transition-state theory on r2SCAN+rVV10 run on a-SiO2 with a surface OH coverage of 4.1 per nm², reaction [C2H3O2]* + Mo(NtBu)2(NMe2)2 → NMe2* + [C2H3O2]Mo(NtBu)2(NMe2) (Mo(NtBu)2(NMe2)2 = bis(tert-butylimido)bis(dimethylamido)molybdenum) at a full inhibitor layer of acetic acid (bound by AcOH + OH* → C2H3O2* + H2O; 3.4 per nm²), less one molecule per cell,, 1.45 nm² cell, gas at 10 Pa (remark: not checked against measurements; an unconfirmed saddle; one patch of a glass that a learned potential made; the separated products may be too high; the slab has a lower form; with estimated vibrations) finished: log10 of the net turnover frequency in s⁻¹ at 150 °C, neglecting competing reactions = -4.0, log10 of the net turnover frequency in s⁻¹ at 250 °C, neglecting competing reactions = -3.9, log10 of the net turnover frequency in s⁻¹ at 350 °C, neglecting competing reactions = -3.8